At the PBEsol on r2SCAN geometries level, Re solute in cubic NiAl [Pm3̄m, #221] (rich limits set by the pure elements or spontaneous vacancies, ignoring other compounds) (remark: the same calculation in r2SCAN missed its lab check; this route is in doubt) shows an equilibrium activation energy for diffusion by the Al vacancy mechanism, relative to its most stable site (Ni-rich limit) of 2.87 eV and an equilibrium activation energy for diffusion by the Al vacancy mechanism, relative to its most stable site (Al-rich limit) of 6.03 eV.
At the r2SCAN on HSE06 geometries level, the N-F pair (N_O–F_O) in monoclinic ZrO₂ (charge +1, spin 1/2, on the O site with 3 Zr at a mean 2.09 Å and the O site with 3 Zr at a mean 2.09 Å, about C1 symmetry, nucleus: Zr with 6 O at 2.06 to 2.30 Å and 1 N at 2.15 Å, 2.15 Å from the atom with the most spin) (remark: this charge is never the stable one) shows a C_Q(⁹¹Zr) of -22.3 MHz and an integrated spin magnetization in the atom's Voronoi volume of 0.003 electrons.